Crystal	Space group	Case	Method	Result
Ag2MgGeO4	I-4	neutral O vacancy, O-rich	hybrid DFT (HSE06)	ΔE_f 3.19 eV
Sc3TaO7	Amm2	-	DFT (r2SCAN)	formation enthalpy -3.52 eV atom⁻¹